MgP2 in Cmce, No. 64, tellurium substituting for phosphorus (Te_{P}) (4-fold site), 1 in every 24 substituted
functional: DFT-HSE06
remark: doubtful: it includes the strain energy of another functional's geometry
ΔE_sub: 1.72 eV

Nb5As4 in I4/m, No. 87, titanium substituting for niobium (Ti_{Nb}) (12-fold site), 1 in every 15 substituted
functional: DFT-PBEsol
ΔE_sub: -0.13 eV

η-carbide-type Cu3Ti3O, silver substituting for titanium (Ag_{Ti}), 1 in every 12 substituted
functional: DFT-r2SCAN
ΔE_sub: 1.62 eV

CsMnTe2 in P-1, Mg substituting for Mn, 1 in 8
functional: DFT-PBEsol
ΔE_sub: -0.73 eV

CdIn2O4 (cadmium indate) in I4_1/amd, No. 141, tantalum substituting for indium (Ta_{In}), 1 in every 8 substituted
functional: DFT (LDA)
remark: doubtful: it includes the strain energy of another functional's geometry
ΔE_sub: -1.98 eV

NbRbCl6 in R-3m, No. 166, sulfur substituting for chlorine (S_{Cl}), 1 in every 24 substituted
functional: DFT-PBEsol
ΔE_sub: 2.62 eV

In3N2As in P3m1, No. 156, tin substituting for arsenic (Sn_{As}) (site 2 of 2), 1 in every 6 substituted
functional: DFT-r2SCAN
remark: doubtful
ΔE_sub: 1.37 eV

CuTi5Sb2 in C2/c, No. 15, lithium substituting for copper (Li_{Cu}), 1 in every 4 substituted
functional: DFT-r2SCAN
ΔE_sub: 1.25 eV

Ni2LaO4 in C2/c, No. 15, potassium substituting for lanthanum (K_{La}), 1 in every 4 substituted
functional: DFT-r2SCAN
remark: doubtful
ΔE_sub: 6.41 eV

ordered Na0.5Li0.5HS in C2, No. 5, arsenic substituting for sulfur (As_{S}), 1 in every 8 substituted
functional: DFT-HSE06
ΔE_sub: 2.69 eV

Cu7SrO12 in Im-3, No. 204, nitrogen substituting for oxygen (N_{O}), 1 in every 24 substituted
functional: SevenNet-0 (machine-learned potential)
ΔE_sub: 3.45 eV

SnAg2BeTe4 in I-42m, No. 121, copper substituting for silver (Cu_{Ag}), 1 in every 8 substituted
functional: DFT (LDA)
remark: doubtful: it includes the strain energy of another functional's geometry
ΔE_sub: -0.17 eV

Cr3Si-type AlMo3, indium substituting for aluminum (In_{Al}), 1 in every 8 substituted
functional: DFT-HSE06
ΔE_sub: 1.80 eV

RuLaSi2 in P2_1/m, No. 11, barium substituting for lanthanum (Ba_{La}), 1 in every 8 substituted
functional: mBEEF
remark: doubtful: it includes the strain energy of another functional's geometry
ΔE_sub: 1.83 eV

Y5Ag2In in I4/mcm, Mg substituting for In, 1 in 4
functional: DFT-HSE06
ΔE_sub: 1.41 eV

CuLa3SiS7 in P6_3, No. 173, bismuth substituting for sulfur (Bi_{S}) (site 2 of 3), 1 in every 14 substituted
functional: r²SCAN+D3(BJ)-ATM
remark: doubtful: it includes the strain energy of another functional's geometry
ΔE_sub: 4.54 eV

Al2In4P3As3 in P3m1, No. 156, lead substituting for aluminum (Pb_{Al}) (site 1 of 2), 1 in every 8 substituted
functional: DFT-PBEsol
ΔE_sub: 1.62 eV

hexagonal close-packed nickel, substitutional manganese (Mn_{Ni}), 1 in every 36 substituted
functional: r²SCAN+rVV10
remark: doubtful: it includes the strain energy of another functional's geometry
ΔE_sub: -0.89 eV

W2C (tungsten semicarbide) in P-31m, No. 162, gold substituting for tungsten (Au_{W}), 1 in every 18 substituted
functional: DFT (LDA)
remark: doubtful: it includes the strain energy of another functional's geometry
ΔE_sub: 2.66 eV

Pd3PtCa2Si4 in C222, No. 21, aluminum substituting for silicon (Al_{Si}) (site 3 of 3), 1 in every 12 substituted
functional: DFT-PBEsol
ΔE_sub: 0.22 eV

orthorhombic lanthanum tantalate, hafnium substituting for lanthanum (Hf_{La}), 1 in every 4 substituted
functional: DFT-r2SCAN
ΔE_sub: 1.83 eV

UAsSb in P4/nmm, No. 129, silicon substituting for arsenic (Si_{As}), 1 in every 8 substituted
functional: DFT (LDA)
remark: doubtful: it includes the strain energy of another functional's geometry
ΔE_sub: 1.45 eV

layered perovskite Sr2RuO4 in I4/mmm, Na substituting for Sr, 1 in 10
functional: DFT-r2SCAN
ΔE_sub: 3.19 eV

Hf2CSn in R-3m, No. 166, zirconium substituting for hafnium (Zr_{Hf}), 1 in every 14 substituted
functional: MS1
remark: doubtful: it includes the strain energy of another functional's geometry
ΔE_sub: -0.13 eV